First-principles data

Compound  Case  Functional  Remark  Result
w-AlN:B with B at 8.33% of cation sites  (0001) layer under equibiaxial strain of +3%, one Al₄₄B₄N₄₈ special quasi-random cell, domain-wall-free polarity inversion through the h-BN-like layered structure  r2SCAN  -  ½ΔP on switching, c-axis component 125.2 μC cm⁻²
dissociation of gaseous SrH into Sr and H atoms  -  r2SCAN-D4//ωB97X-D3(BJ)  not checked against measurements  bond dissociation energy at 0 K 2.01 eV